Formula & Case & Method & Remark & Result \\
\hline
CF$_2$CCHCCF adsorbed on the Al/Cu-terminated (101) surface of θ-CuAl$_2$ & - & rev-vdW-DF2 & - & change in zero-point energy upon adsorption 0 eV; sum of net atomic Bader charges over the adsorbate -2.79 e; Δφ on adsorption at 1.41 nm² per adsorbate 0.57 eV; ω$_{max}$ of the adsorbate (harmonic) 2997 cm-1 \\
SiI$_3$OCH$_3$ on the Si-terminated ZrSi$_2$(021) surface (axes c < a < b) & - & rev-vdW-DF2 & - & change in zero-point energy upon adsorption 0.01 eV; sum of net atomic Bader charges over the adsorbate -0.14 e; Δφ on adsorption at 0.92 nm² per adsorbate -0.37 eV; ω$_{max}$ of the adsorbate (harmonic) 3030 cm-1 \\
Al(N(CH3)2)2(acac) adsorbed on Al/Cu-terminated η2-CuAl(001) (axes b < c < a) & acac: acetylacetonate & rev-vdW-DF2 & - & change in zero-point energy upon adsorption 0.02 eV; sum of net atomic Bader charges over the adsorbate -1.88 e; Δφ on adsorption at 1.48 nm² per adsorbate -0.36 eV; ω$_{max}$ of the adsorbate (harmonic) 3061 cm-1 \\
CH3F adsorbed on Rh(100) & - & rev-vdW-DF2 & - & change in zero-point energy upon adsorption 0.02 eV; sum of net atomic Bader charges over the adsorbate -0.03 e; Δφ on adsorption at 1.16 nm² per adsorbate -0.47 eV; ω$_{max}$ of the adsorbate (harmonic) 3049 cm-1 \\
AlI$_3$ adsorbate on Ni$_2$Al$_3$(10-11), Al-terminated & - & rev-vdW-DF2 & some starts fell apart, so it may be short-lived & change in zero-point energy upon adsorption 0.01 eV; sum of net atomic Bader charges over the adsorbate -1.21 e; Δφ on adsorption at 1.21 nm² per adsorbate 0.70 eV; ω$_{max}$ of the adsorbate (harmonic) 368 cm-1 \\
CH$_3$NC(CH$_3$)NCH$_2$ on the (111) surface of copper & - & rev-vdW-DF2 & - & change in zero-point energy upon adsorption 0.03 eV; sum of net atomic Bader charges over the adsorbate -0.65 e; Δφ on adsorption at 0.9 nm² per adsorbate -1.19 eV; ω$_{max}$ of the adsorbate (harmonic) 3056 cm-1 \\